Computed values

H-passivated InP(001) with a 2×2 reconstruction, reaction GaCl3(g) + H* → GaCl2* + HCl(g) (exchange with a surface group; the molecule's Cl atom bonds to the surface group's H atom, and the rest of the molecule stays on the surface) at a surface P atom, one hydrogen atom per dimer, 1.39 nm² surface cell | r2SCAN+rVV10 (remark: the saddle may be that of another motion) | transition-state interatomic distance of the Cl–H bond made in the reaction 1.32 Å | d(P–H) at the TS (bond cleaved) 2.23 Å | d(Ga–Cl) at the TS (bond cleaved) 4.66 Å | lower bound on the imaginary frequency of the transition state 17 cm^-1